Formula & Symmetry & System & Theory & Remark & Result & lab value \\
\hline
Na$_{2}$PtH$_{6}$ & Fm-3m & +3% biaxial strain in the (001) plane, other dimensions held & HSE06@PBE & - & theoretical E$_{g}$^dir 5.273 eV & - \\
C & R-3 & - & GFN1-xTB (tight binding) & without LO-TO splitting & ω$_{max}$(Γ) 1284 cm⁻¹ & C (diamond, Fd-3m): highest zone-centre phonon = 1332.3 cm⁻¹ (Raman) \\